DFT results

crystal, space group, system, method, remark, result
MnSb2Se4, C2/m, "titanium replacing antimony (5-fold site), with 25% titanium", DFT-LDA, "doubtful: the moment doesn't fit the electron count, so bands are partly filled on this k-mesh", total magnetic moment per cell 8.881 μ_B; largest on-site spin moment 4.504 μ_B
InAl2N3, P3m1, "neutral fluorine at an interstitial site, supercell of 36 atoms", r2SCAN meta-GGA, doubtful, total magnetic moment per cell 0.250 μ_B; largest on-site spin moment 0.083 μ_B
SiGe5N8, Pm, "neutral Ge vacancy (site 3 of 5), 28-atom cell", AM05, -, total magnetic moment per cell 4 μ_B; largest on-site spin moment 0.618 μ_B
GaAlP2, I-42d, "neutral aluminum-site vacancy, supercell of 32 atoms", r2SCAN meta-GGA, doubtful, total magnetic moment per cell 0.185 μ_B; largest on-site spin moment 0.022 μ_B
NaCrSe2, R-3m, "neutral Cr vacancy, 28-atom cell", DFT (PBEsol), -, total magnetic moment per cell 15.07 μ_B; largest on-site spin moment 2.581 μ_B
Hg6Se5Te, P3m1, "neutral Hg vacancy (site 3 of 6), 36-atom cell", DFT (PBE), doubtful, total magnetic moment per cell 0.179 μ_B; largest on-site spin moment 0.016 μ_B
NbCo2, Fd-3m, "neutral niobium-site vacancy, supercell of 24 atoms", DFT (PBEsol), doubtful, total magnetic moment per cell 0.006 μ_B; largest on-site spin moment 0.000 μ_B; spin polarisation of the electronic states near the Fermi level -5.48 %
Cs2AgBiCl6 double perovskite, Fm-3m, "silicon replacing bismuth, 1 of 4 replaced", DFT (PBE), doubtful, total magnetic moment per cell 0.225 μ_B; largest on-site spin moment 0.024 μ_B
Cd2Mn3O8, P63mc, "neutral O vacancy (next to 1 Cd and 3 Mn), 26-atom cell", DFT (PBE), -, total magnetic moment per cell 18 μ_B; largest on-site spin moment 2.807 μ_B
rutile HfO2, -, "carbon replacing oxygen, 1 of 16 replaced", DFT (PBE), -, total magnetic moment per cell 2 μ_B; largest on-site spin moment 0.713 μ_B
WMoS2Se2, P-6m2, "neutral molybdenum-site vacancy, supercell of 24 atoms", PBE+D3(BJ), "doubtful: the moment doesn't fit the electron count, so bands are partly filled on this k-mesh", total magnetic moment per cell 1.81 μ_B; largest on-site spin moment 0.204 μ_B
GeSi2N4, Pm, "neutral silicon-site vacancy (site 2 of 4), supercell of 28 atoms", DFT (PBE), -, total magnetic moment per cell 3.998 μ_B
Cs2FeCdC6N6, Fm-3m, "neutral nitrogen-site vacancy, supercell of 32 atoms", RPBE, -, total magnetic moment per cell 1 μ_B; largest on-site spin moment 0.795 μ_B
SnSi4C5, R3m, "neutral silicon-site vacancy (site 2 of 4), supercell of 40 atoms", DFT (PBEsol), doubtful, total magnetic moment per cell 0.241 μ_B; largest on-site spin moment 0.101 μ_B
W3MoO12, P4, "neutral tungsten-site vacancy (site 3 of 3), supercell of 32 atoms", r2SCAN meta-GGA, doubtful, total magnetic moment per cell 2 μ_B
Hg2STe, P-4m2, "neutral mercury-site vacancy, 32-atom simulation cell, -0.5% equibiaxial strain parallel to (001)", DFT (PBE), doubtful, total magnetic moment per cell 0.310 μ_B; largest on-site spin moment 0.037 μ_B
Ta2O5, Cmmm, "neutral tantalum-site vacancy, supercell of 28 atoms", DFT (PBE), "doubtful: the moment doesn't fit the electron count, so bands are partly filled on this k-mesh", total magnetic moment per cell 2.107 μ_B; largest on-site spin moment 0.839 μ_B
HfSnSi2O8, I-4m2, "neutral Si vacancy (site 2 of 2), 36-atom cell", RPBE, -, total magnetic moment per cell 4 μ_B; largest on-site spin moment 0.803 μ_B
Ga3Al3As5Sb, P3m1, "neutral arsenic-site vacancy (site 2 of 5), supercell of 36 atoms", DFT (PBEsol), "doubtful: the moment doesn't fit the electron count, so bands are partly filled on this k-mesh", total magnetic moment per cell 0.648 μ_B; largest on-site spin moment 0.034 μ_B
InGaN2, P3m1, "neutral gallium-site vacancy, supercell of 36 atoms", DFT (PBE), "doubtful: the moment doesn't fit the electron count, so bands are partly filled on this k-mesh", total magnetic moment per cell 2.872 μ_B; largest on-site spin moment 0.511 μ_B
Al2CO, P-6m2, "P substituting for C, 1 in 8", r2SCAN meta-GGA, -, total magnetic moment per cell 0.999 μ_B; largest on-site spin moment 0.071 μ_B
GeSiN2O, P1, "Al substituting for Ge, 1 in 7", r2SCAN meta-GGA, -, total magnetic moment per cell 1 μ_B; largest on-site spin moment 0.213 μ_B
Al3GaO6, R3, "Cd substituting for Ga, 1 in 4", RPBE, "doubtful: a missing or small moment may come from starting with too little spin, or none", total magnetic moment per cell 0.000 μ_B; largest on-site spin moment 0.000 μ_B
KLaC4, C2, "neutral lanthanum-site vacancy, supercell of 24 atoms", DFT (PBEsol), -, total magnetic moment per cell 0.999 μ_B; largest on-site spin moment 0.126 μ_B